Computed values

When Pb2SnS2Te (#164) (under uniaxial strain of +1.2% in the [0001] direction) is calculated with WC, the strain energy Es is 0.556 meV atom⁻¹ and the axial stress under uniaxial loading (tensile positive) is 0.568 GPa.
We ran r²SCAN-L on Mo2Co3Ag (P-6m2) (on the lattice of Mo2Co3Ni) and found that its density of states within about 0.2 eV of the Fermi energy is 0.890 states/eV per atom, its spin polarisation of the electronic states near the Fermi level is -15.10 % and its highest spin magnetic moment among all atomic sites is 1.130 μ_B.